{"formula": "diamond cubic silicon", "sg": "Fd-3m", "case": "substitutional bromine (BrSi), charge +2, 1 unpaired electron, no free-carrier scattering, 1e20 defects/cm³", "xc": "PBEsol (partly with r2SCAN force constants) + T-matrix and Boltzmann transport", "remark": "the same calculation in r2SCAN missed its lab check on dopants that give free carriers; leaves out scattering by the defect's spin or reorientation; from a small supercell, whose images affect the defect strongly", "mean phonon-defect scattering rate τ⁻¹ at 1 THz from the mass perturbation VM alone [ns⁻¹]": 0.12, "mean phonon-defect scattering rate τ⁻¹ at 1.5 THz from the mass perturbation VM alone [ns⁻¹]": 0.80, "mean phonon-defect scattering rate τ⁻¹ at 2 THz from the mass perturbation VM alone [ns⁻¹]": 4.0, "mean phonon-defect scattering rate τ⁻¹ at 3 THz from the mass perturbation VM alone [ns⁻¹]": 110, "mean phonon-defect scattering rate τ⁻¹ at 4 THz from the mass perturbation VM alone [ns⁻¹]": 53, "mean phonon-defect scattering rate τ⁻¹ at 6 THz from the mass perturbation VM alone [ns⁻¹]": 37}
{"formula": "wurtzite beryllium oxide", "case": "antimony dopant on a beryllium site (SbBe), charge +3, no free-carrier scattering, 1e20 defects/cm³", "xc": "r2SCAN + T-matrix and Boltzmann transport", "remark": "this method missed its lab check on dopants that give free carriers; its structure depends on the supercell's size", "mean phonon-defect scattering rate τ⁻¹ at 3 THz from the mass perturbation VM alone [ns⁻¹]": 26, "mean phonon-defect scattering rate τ⁻¹ at 4 THz from the mass perturbation VM alone [ns⁻¹]": 430, "mean phonon-defect scattering rate τ⁻¹ at 6 THz from the mass perturbation VM alone [ns⁻¹]": 130, "mean phonon-defect scattering rate τ⁻¹ at 8 THz from the mass perturbation VM alone [ns⁻¹]": 56, "mean phonon-defect scattering rate τ⁻¹ at 12 THz from the mass perturbation VM alone [ns⁻¹]": 48, "mean phonon-defect scattering rate τ⁻¹ at 16 THz from the mass perturbation VM alone [ns⁻¹]": 58}
{"formula": "zincblende indium arsenide", "sg": "F-43m", "case": "nickel dopant on an indium site (NiIn), neutral, 3 unpaired electrons, 1e20 defects/cm³", "xc": "PBEsol (partly with r2SCAN force constants) + T-matrix and Boltzmann transport", "remark": "the same calculation in r2SCAN missed its lab check; leaves out scattering by the defect's spin or reorientation; the change in the bonds probably reaches beyond the atoms calculated; from a small supercell, whose images affect the defect strongly; the host's gap nearly or wholly closes in this functional; sensitive to a small gap between the defect's levels", "mean phonon-defect scattering rate τ⁻¹ at 0.5 THz from the mass perturbation VM alone [ns⁻¹]": 0.018, "mean phonon-defect scattering rate τ⁻¹ at 1 THz from the mass perturbation VM alone [ns⁻¹]": 0.48, "mean phonon-defect scattering rate τ⁻¹ at 1.5 THz from the mass perturbation VM alone [ns⁻¹]": 9.1, "mean phonon-defect scattering rate τ⁻¹ at 2 THz from the mass perturbation VM alone [ns⁻¹]": 19}
{"formula": "4H-SiC", "sg": "P63mc", "case": "Nb on Si's site, 4H polytype, quasi-cubic (k) Si site, neutral, 1 unpaired electron, 1e20 defects/cm³", "xc": "r2SCAN + T-matrix and Boltzmann transport", "remark": "this method missed its lab check; leaves out scattering by the defect's spin or reorientation; rough, as its electronic state depends on the k-points; the force constants are rough", "mean phonon-defect scattering rate τ⁻¹ at 2 THz from the mass perturbation VM alone [ns⁻¹]": 0.46, "mean phonon-defect scattering rate τ⁻¹ at 3 THz from the mass perturbation VM alone [ns⁻¹]": 3.1, "mean phonon-defect scattering rate τ⁻¹ at 4 THz from the mass perturbation VM alone [ns⁻¹]": 16, "mean phonon-defect scattering rate τ⁻¹ at 6 THz from the mass perturbation VM alone [ns⁻¹]": 300, "mean phonon-defect scattering rate τ⁻¹ at 8 THz from the mass perturbation VM alone [ns⁻¹]": 95, "mean phonon-defect scattering rate τ⁻¹ at 12 THz from the mass perturbation VM alone [ns⁻¹]": 59}
{"formula": "bixbyite indium oxide", "case": "lanthanum dopant on an indium site (LaIn), C2-symmetric In site, charge +2, no free-carrier scattering, 1e20 defects/cm³", "xc": "r2SCAN + T-matrix and Boltzmann transport", "remark": "this method missed its lab check on dopants that give free carriers; rough, as an atom is too loosely held to be harmonic", "mean phonon-defect scattering rate τ⁻¹ at 0.5 THz from the mass perturbation VM alone [ns⁻¹]": 0.00070, "mean phonon-defect scattering rate τ⁻¹ at 1 THz from the mass perturbation VM alone [ns⁻¹]": 0.012, "mean phonon-defect scattering rate τ⁻¹ at 1.5 THz from the mass perturbation VM alone [ns⁻¹]": 0.066, "mean phonon-defect scattering rate τ⁻¹ at 2 THz from the mass perturbation VM alone [ns⁻¹]": 0.26, "mean phonon-defect scattering rate τ⁻¹ at 3 THz from the mass perturbation VM alone [ns⁻¹]": 2.2, "mean phonon-defect scattering rate τ⁻¹ at 4 THz from the mass perturbation VM alone [ns⁻¹]": 4.7}
{"formula": "wurtzite GaN", "sg": "P63mc", "case": "Bi on Ga's site, charge +2, no free-carrier scattering, 1e20 defects/cm³", "xc": "HSE06 (partly with r2SCAN force constants) + T-matrix and Boltzmann transport", "remark": "the same calculation in r2SCAN missed its lab check on dopants that give free carriers; from a small supercell, whose images affect the defect strongly", "mean phonon-defect scattering rate τ⁻¹ at 1 THz from the mass perturbation VM alone [ns⁻¹]": 0.20, "mean phonon-defect scattering rate τ⁻¹ at 1.5 THz from the mass perturbation VM alone [ns⁻¹]": 1.3, "mean phonon-defect scattering rate τ⁻¹ at 2 THz from the mass perturbation VM alone [ns⁻¹]": 6.2, "mean phonon-defect scattering rate τ⁻¹ at 3 THz from the mass perturbation VM alone [ns⁻¹]": 130, "mean phonon-defect scattering rate τ⁻¹ at 4 THz from the mass perturbation VM alone [ns⁻¹]": 77, "mean phonon-defect scattering rate τ⁻¹ at 6 THz from the mass perturbation VM alone [ns⁻¹]": 35}